aqueous species Zn(NH3)(H2O)5²⁺, singlet state, octahedral geometry; B3LYP-D4/C-PCM with 12 explicit outer waters; mean Zn–N(ammine) distance: 2.104 Å; average Zn–OH₂ bond length: 2.173 Å; no. of H-bonds donated to outer H₂O: 10; total number of HBs accepted from the outer solvating waters: 4
[Zn(NH3)(OH)(H2O)4]⁺ in aqueous solution, singlet state, octahedral geometry; B3LYP-D4/C-PCM with 12 explicit outer waters; mean Zn–N(ammine) distance: 2.095 Å; average Zn–O(hydroxide) bond length: 2.017 Å; average Zn–OH₂ bond length: 2.237 Å; no. of H-bonds donated to outer H₂O: 9; total number of HBs accepted from the outer solvating waters: 4